| formula | symmetry | system | theory | calculated bandgap [eV] | experiment |
|---|---|---|---|---|---|
| InCrBr₃ | No. 14 | (001)-plane biaxial strain: -1.5% | HSE06 | 2.3 | - |
| chalcopyrite AgGaSe2 | I-42d | - | PBE0 | 1.7 | band gap 1.85 eV (chalcopyrite) |
| NbW₅IrPt | No. 25 | - | revPBE | 0.0 | - |
| ordered Hf₀.₅Zr₀.₅S₂ | No. 59 | - | PW91 | 0.8 | - |
| GeSc₄Te₇ | No. 164 | ε_biax = +1.6% in the (0001) plane, all other strains zero | LAK | 0.8 | - |
| Ge₂Bi₃SbTe₈ | - | 2D form, biaxial strain ε∥ = +1.5% | PBE | 0.8 | - |
| Rb2WCl6 | Fm-3m | on the lattice of Cs2WCl6 | PW91 | 0.0 | - |
| Ti₂AlN₃ | No. 164 | - | LAK | 0.0 | - |
| Cd₂HgS₃ | No. 156 | ε_biax = +2% in the (0001) plane, all other strains zero | PBEsol0 | 1.8 | - |
| HfSSe | - | sheet, +2.25% biaxial strain in its plane | rSCAN | 1.5 | - |
| WMoS₂Te₂ | No. 156 | +4.5% [11̄00]/[0001] shear strain | PBE+D3(BJ) | 0.0 | - |
| ScBi2AlO6 | R-3 | - | HSE06 | 3.9 | - |